reaction Ti(CH3)(Cp)* → Ti(CH3)* + (Cp)* on Si-terminated C54-TiSi2(111); harmonic transition-state theory on r2SCAN+rVV10//rev-vdW-DF2 (remark: the same calculation in rev-vdW-DF2 missed its lab check on barriers; the surface itself rearranges); log10 of the reverse rate constant in s⁻¹ at 300 °C, per site at unit coverages: 5.8
the reaction Al(C2H5)3* + CoCl2* → Al(C2H5)3Cl* + CoCl* on Al/Co-terminated CoAl(110); harmonic transition-state theory on RPBE//rev-vdW-DF2 (remark: the program warned about an electronic state; only an estimate, as no saddle converged); log10 of the reverse rate constant in s⁻¹ at 300 °C, per site at unit coverages: 13.1
surface decomposition of N(CH$_3$)$_3$* to CH$_3$N(CH$_2$)CH$_3$* + H* on the Al termination of Al$_3$Ti(110); harmonic transition-state theory on RPBE//rev-vdW-DF2 (remark: a lower minimum than the products' lies just after the saddle); log10 of the reverse rate constant in s⁻¹ at 300 °C, per site at unit coverages: 2.9
elementary step cyclo[CH$_2$CH$_2$CH$_2$CH$_2$CH$_2$CH$_2$]* → cyclo[CH$_2$CH$_2$CH$_2$CH$_2$CH$_2$CH]* + H* on the Rh(111) surface; harmonic transition-state theory on RPBE//rev-vdW-DF2; log10 of the reverse rate constant in s⁻¹ at 300 °C, per site at unit coverages: 9.3; log10 of the reaction probability per incident gas molecule at 300 °C: -12.7
the reaction TiCpCl3* + AlH(CH3)2* → TiCpCl2* + AlH(CH3)2Cl* on Al-terminated γ-TiAl(110); harmonic transition-state theory on rev-vdW-DF2 (remark: this method missed its lab check on barriers; a bond is so stretched that an adsorbate may be little more than its pieces; DFT didn't follow the whole path); log10 of the reverse rate constant in s⁻¹ at 300 °C, per site at unit coverages: 0.8
the reaction H2O* → OH* + H* on Si-terminated tetragonal MoSi2(112) precovered with 12.1 O per nm², 1.24 nm² cell; harmonic transition-state theory on RPBE//rev-vdW-DF2 (remark: the surface itself rearranges; the layer rearranges into a higher form than its reference, and a lower one may exist; the layer has a lower arrangement that the search missed; may include a further rebuilding of the surface); log10 of the reverse rate constant in s⁻¹ at 300 °C, per site at unit coverages: -2.0
the reaction BH2N(C(CH3)(NCH3))(CH3)* → Me-amd* + BH2* on Ir(111), Me-amd: N,N'-dimethylacetamidinate; harmonic transition-state theory on RPBE//rev-vdW-DF2 (remark: only an estimate, as no saddle converged; further bonds break past the saddle); log10 of the reverse rate constant in s⁻¹ at 300 °C, per site at unit coverages: 6.6; log10 of the reaction probability per incident gas molecule at 300 °C: -4.7
dissociation of adsorbed CH$_3$C(CH$_2$)NH$_2$ into adsorbed CH$_2$C(CH$_2$)NH$_2$ and H on Mo/N-terminated β-Mo$_2$N(001); harmonic transition-state theory on r2SCAN+rVV10//rev-vdW-DF2 (remark: the same calculation in rev-vdW-DF2 missed its lab check on barriers; the program warned about an electronic state); log10 of the reverse rate constant in s⁻¹ at 300 °C, per site at unit coverages: 4.1
CH$_3$C(CH$_2$)NCHCNC* → CH$_3$C(CH$_2$)NCHC* + CN* on Ni-terminated δ-Ni$_2$Si(100) (b < a < c); harmonic transition-state theory on r2SCAN+rVV10//rev-vdW-DF2 (remark: the same calculation in rev-vdW-DF2 missed its lab check on barriers; the surface itself rearranges); log10 of the reverse rate constant in s⁻¹ at 300 °C, per site at unit coverages: 0.9
the reaction cyclo[CH2CH2CH2CH2CHCH]* → cyclo[CH2CH2CH2CHCHCH]* + H* on Si-terminated Mo3Si(110); harmonic transition-state theory on RPBE//rev-vdW-DF2; log10 of the reverse rate constant in s⁻¹ at 300 °C, per site at unit coverages: 8.6; log10 of the reaction probability per incident gas molecule at 300 °C: -13.9
CH$_2$OH* dissociation into CH$_2$* + OH* on ScSi(010) with a mixed Sc/Si termination (c < a < b); harmonic transition-state theory on r2SCAN+rVV10//rev-vdW-DF2 (remark: the same calculation in rev-vdW-DF2 missed its lab check on barriers; the program warned about an electronic state); log10 of the reverse rate constant in s⁻¹ at 300 °C, per site at unit coverages: -4.2
reaction hfac* → CF2C(O)CHC(CF3)O* + F* on Al-terminated θ-CuAl2(001), hfac: hexafluoroacetylacetonate; harmonic transition-state theory on optB88-vdW//rev-vdW-DF2 (remark: the same calculation in rev-vdW-DF2 missed its lab check on barriers); log10 of the reverse rate constant in s⁻¹ at 300 °C, per site at unit coverages: -7.4
reaction ring-C6* → chain-C6* on Ru/Si-terminated CsCl-type RuSi(110), chain-C6: a chain of bare carbon atoms, ring-C6: a ring of bare carbon atoms; harmonic transition-state theory on RPBE//rev-vdW-DF2; log10 k$_r$ (s⁻¹) for the reverse reaction at 300 °C: -3.0
the reaction SiH3CH3* → SiH2CH3* + H* on Ru(0001); harmonic transition-state theory on r2SCAN+rVV10//rev-vdW-DF2 (remark: the same calculation in rev-vdW-DF2 missed its lab check on barriers; a bond is so stretched that an adsorbate may be little more than its pieces; it probably has a faster way to split; no saddle was found on the path; a reactant or product has no intact minimum); log10 of the reverse rate constant in s⁻¹ at 300 °C, per site at unit coverages: 4.0
reaction Mo((CH3)3CN)(N(CH3)2)2* → Mo((CH3)3CN)(N(CH3)2)* + N(CH3)2* on Mo(321); harmonic transition-state theory on RPBE//rev-vdW-DF2 (remark: a ligand is bound by another atom than usual); log10 of the reverse rate constant in s⁻¹ at 300 °C, per site at unit coverages: -4.4
the reaction Al(C2H5)3F* → Al(C2H5)2F* + C2H5* on Al/Rh-terminated RhAl(110); harmonic transition-state theory on optB88-vdW//rev-vdW-DF2 (remark: the same calculation in rev-vdW-DF2 missed its lab check on barriers); log10 of the reverse rate constant in s⁻¹ at 300 °C, per site at unit coverages: 6.5
CH$_3$N(CH)CH$_3$(a) → CH$_3$N(C)CH$_3$(a) + H(a) on the Co(0001) facet; harmonic transition-state theory on RPBE//rev-vdW-DF2; log10 of the reverse rate constant in s⁻¹ at 300 °C, per site at unit coverages: 3.2
the reaction cyclo[CH2CH2CH2CH2CH2]* → cyclo[CH2CH2CH2CH2CH]* + H* on Si-terminated NbSi2(10-12); harmonic transition-state theory on RPBE//rev-vdW-DF2; log10 of the reverse rate constant in s⁻¹ at 300 °C, per site at unit coverages: -0.5; log10 of the reaction probability per incident gas molecule at 300 °C: -18.8
CO* → C* + O* on the Si-terminated (10$\bar{1}$2) surface of TaSi$_2$; harmonic transition-state theory on optB88-vdW//rev-vdW-DF2 (remark: the same calculation in rev-vdW-DF2 missed its lab check on barriers; the surface itself rearranges); log10 of the reverse rate constant in s⁻¹ at 300 °C, per site at unit coverages: -5.4
reaction C2H6* → 2 CH3* on Si-terminated ZrSi2(021) (axes c < a < b); harmonic transition-state theory on RPBE//rev-vdW-DF2; log10 of the reverse rate constant in s⁻¹ at 300 °C, per site at unit coverages: -12.9; log10 of the reaction probability per incident gas molecule at 300 °C: -22.4
reaction Ta(CH$_3$)$_3$Cl$_2$* + H* → Ta(CH$_3$)$_3$Cl* + HCl* on Al-terminated Al$_3$Ta(110); harmonic transition-state theory on optB88-vdW//rev-vdW-DF2 (remark: the same calculation in rev-vdW-DF2 missed its lab check on barriers; only an estimate, as no saddle converged); log10 of the reverse rate constant in s⁻¹ at 300 °C, per site at unit coverages: 5.3
reaction Si$_2$H$_6$* + F* → SiH$_3$SiH$_2$* + HF* on Si-terminated Mo$_5$Si$_3$(110); harmonic transition-state theory on RPBE//rev-vdW-DF2 (remark: an earlier saddle may be higher; a reactant or product has no intact minimum); log10 of the reverse rate constant in s⁻¹ at 300 °C, per site at unit coverages: 5.0
the reaction SiH2I2* → SiHI2* + H* on Si-terminated HfSi(210) (axes b < c < a); harmonic transition-state theory on r2SCAN+rVV10//rev-vdW-DF2 (remark: the same calculation in rev-vdW-DF2 missed its lab check on barriers; an adsorbate has partly split; it probably has a faster way to split); log10 of the reverse rate constant in s⁻¹ at 300 °C, per site at unit coverages: 8.0
surface decomposition of HCN* to CH* + N* on the Si termination of CoSi$_2$(111); harmonic transition-state theory on optB88-vdW//rev-vdW-DF2 (remark: the same calculation in rev-vdW-DF2 missed its lab check on barriers; the surface itself rearranges); log10 of the reverse rate constant in s⁻¹ at 300 °C, per site at unit coverages: 7.5